DFT results

crystal	space group	case	experimental value	theory	ionisation energy [eV]
Ga₄AlAs₅	I-4	(100)-oriented surface, film 13.5 angstroms in thickness	-	DFT-PBEsol	4.92
lithium antimonide	Fm-3m	(110)-oriented surface, film 13.9 angstroms in thickness	Li3Sb (α, Na3As type, P63/mmc): ionisation energy 3.9 eV (photoemissive threshold)	HSEsol	4.29
Pb3S2Se	P-3m1	(10-10) surface, 14.6 Å film	-	DFT-PBE	4.71
orthorhombic zinc silicon nitride	-	(100)-oriented surface, film 10.6 angstroms in thickness	-	PBE+D3(BJ)	5.31